r2SCAN+rVV10 shifted to the HSE06 gap gives C14H10BrNO2 [No. 9] an index of refraction at 589 nm almost perpendicular to the ab-plane of 1.67, an index of refraction for b-polarized light (589 nm) of 1.86 and an index of refraction at 589 nm along a principal axis tilted 3° from a of 1.97.